crystal & case & theory & remark & result \\
\hline
cleavage of the Mn(CO)–Cl bond in gas-phase MnCl(CO) & - & CCSD(T)//ωB97X-D3(BJ) & not checked against measurements; spin-contaminated; a ligand is only loosely held, with no true bond & BDE at 0 K 3.83 eV \\
wurtzite Al$_{0.67}$Sc$_{0.33}$N co-doped with Mg on 8.33% of cation sites and O on 8.33% of anion sites & zero stress, single Al$_{28}$Sc$_{16}$Mg$_{4}$N$_{44}$O$_{4}$ SQS, monodomain state & DFT-PBEsol & not checked against measurements & C11 278 GPa; C12 148 GPa; C13 130 GPa; C33 157 GPa; C44 98 GPa \\